Simulation summary

According to r²SCAN+rVV10//rev-vdW-DF2, OH on Rh(100) (1.16 nm² cell) (remark: lies above a mixture of thinner and denser layers in rev-vdW-DF2) has a mean formation energy per adsorbate (5.2 per nm², against H2O(g) and H2(g)) of -0.65 eV and a mean formation energy per adsorbate (8.6 per nm², against H2O(g) and H2(g)) of -0.53 eV.

According to RPBE//rev-vdW-DF2, Al-terminated Ni2Al3(10-11) with an adlayer of CH2CHCH2 (1.21 nm² cell) (remark: not checked against measurements) has a mean formation energy per adsorbate (6.6 per nm², against CH4(g) and H2(g)) of 4.01 eV and a mean formation energy per adsorbate (7.4 per nm², against CH4(g) and H2(g)) of 4.17 eV.

At the r²SCAN+rVV10//rev-vdW-DF2 level, an adlayer of HCOO on Ir(100) (1.19 nm² cell) (remark: a forced packing, past saturation) shows a mean formation energy per adsorbate (10.9 per nm², against H2O(g), CH4(g) and H2(g)) of 2.26 eV.

According to RPBE//rev-vdW-DF2, an adlayer of ZrCp on Al-terminated D023-ZrAl3(110) (2.45 nm² cell) (remark: not checked against measurements) has a mean formation energy per adsorbate (0.4 per nm², against Zr(s), CH4(g) and H2(g)) of 4.44 eV, a mean formation energy per adsorbate (0.8 per nm², against Zr(s), CH4(g) and H2(g)) of 4.44 eV, a mean formation energy per adsorbate (1.6 per nm², against Zr(s), CH4(g) and H2(g)) of 4.53 eV, a mean formation energy per adsorbate (2.0 per nm², against Zr(s), CH4(g) and H2(g)) of 4.60 eV, a mean formation energy per adsorbate (2.9 per nm², against Zr(s), CH4(g) and H2(g)) of 4.87 eV and a mean formation energy per adsorbate (3.3 per nm², against Zr(s), CH4(g) and H2(g)) of 5.12 eV.

At the optB88-vdW//rev-vdW-DF2 level, θ-phase CuAl2(101) slab with Al/Cu-terminated face carrying an adlayer of P atoms (1.41 nm² cell) (remark: not checked against measurements) shows a mean formation energy per adsorbate (0.7 per nm², against PH3(g) and H2(g)) of -0.75 eV, a mean formation energy per adsorbate (2.1 per nm², against PH3(g) and H2(g)) of -0.91 eV and a mean formation energy per adsorbate (4.3 per nm², against PH3(g) and H2(g)) of -0.87 eV.

According to RPBE//rev-vdW-DF2, Al-terminated NiAl(100) with an adlayer of C2H5 (1.0 nm² cell) (remark: not checked against measurements) has a mean formation energy per adsorbate (8.0 per nm², against CH4(g) and H2(g)) of 1.82 eV and a mean formation energy per adsorbate (9.0 per nm², against CH4(g) and H2(g)) of 2.05 eV.